DFT results

monoclinic hafnium oxide in P21/c, complex formed by an O monovacancy and F replacing O, lowest-energy structure taken separately for each charge / HSE06 (remark: the pair may not be bound; not checked against measurements) / ΔE^f (q = +3, EF = Ev, hydrostatic, ΔV/V0 = -1.5%) 10 meV / ΔE^f (q = +3, EF = Ev, hydrostatic, ΔV/V0 = +1.5%) -59 meV / change in defect formation energy at -2% biaxial strain in the (001) plane for charge state +3, with the Fermi level at the VBM -215 meV / change in defect formation energy at +2% biaxial strain in the (001) plane for charge state +3, with the Fermi level at the VBM -48 meV / change in defect formation energy at -1% strain under uniaxial stress along [100], charge state +3, Fermi level at the VBM -82 meV / change in defect formation energy at +1% strain under uniaxial stress along [100], charge state +3, Fermi level at the VBM 69 meV